Calculated properties

[rev-vdW-DF2] Si-terminated C54-TiSi2(111) slab with one Pt-for-Si substitution in its top atomic layer, unit cell with a < b < c (remark: this method missed its lab check on pure metals; the clean surface is partly reconstructed; metastable, as the impurity lies lower away from the site): substitution energy (Pt taken from solid Pt, Si returned to solid Si) = 0.23 eV, segregation energy (from the like site 4.4 Å deep, negative if this site is favored) = -0.09 eV
[r²SCAN+rVV10 on rescaled rev-vdW-DF2 geometries] single Ta_Ru defect on a site 3.9 Å under the stepped (10-15) surface of Ru (remark: the same calculation in rev-vdW-DF2 missed its lab check on pure metals): substitution energy (Ta taken from solid Ta, Ru returned to solid Ru) = -0.93 eV
[rev-vdW-DF2] single B_Si defect in the first atomic layer of Ni/Si-terminated NiSi(010), crystal axes b, a, c in order of increasing length (remark: this method missed its lab check on pure metals; run without spin, though it may be magnetic): substitution energy (B taken from gaseous BH3 minus 3/2 H2, Si returned to solid Si) = -0.13 eV, segregation energy (from the like site 5.0 Å deep, negative if this site is favored) = -0.25 eV
[r²SCAN+rVV10 on rescaled rev-vdW-DF2 geometries] Ni in place of one Rh atom 5.2 Å below the Rh(110) surface (remark: the same calculation in rev-vdW-DF2 missed its lab check on pure metals): substitution energy (Ni taken from ferromagnetic solid Ni, Rh returned to solid Rh) = 0.21 eV
[RPBE on rescaled rev-vdW-DF2 geometries] Rh in place of one Mo atom 1.1 Å below the Si-terminated tetragonal MoSi2(112) surface (remark: the same calculation in rev-vdW-DF2 missed its lab check on pure metals): substitution energy (Rh taken from solid Rh, Mo returned to solid Mo) = -0.24 eV, segregation energy (from the like site 5.0 Å deep, negative if this site is favored) = -0.69 eV